[DFT-r2SCAN] CsSrSi2NH6F22 [P1]: elastic shear modulus = 4 GPa, elastic modulus = 11 GPa
[DFT-r2SCAN] Co6RhPt [Pmma]: elastic shear modulus = 83 GPa, elastic modulus = 222 GPa
[r²SCAN+U] La5Cr5O14 [C2/c]: elastic shear modulus = 84 GPa, elastic modulus = 216 GPa
[DFT-r2SCAN] Nb2Mn4Si5 [Ibam]: elastic shear modulus = 103 GPa, elastic modulus = 253 GPa
[r²SCAN+rVV10] TlTaS3 [Pnma]: elastic shear modulus = 20 GPa, elastic modulus = 52 GPa
[DFT-r2SCAN] corundum-type Co2O3: elastic shear modulus = 170 GPa, elastic modulus = 424 GPa
[DFT-r2SCAN] AgNbO3 [R-3]: elastic shear modulus = 19 GPa, elastic modulus = 54 GPa
[DFT-r2SCAN] ZnMn3O4 [I-42m]: elastic shear modulus = 27 GPa, elastic modulus = 76 GPa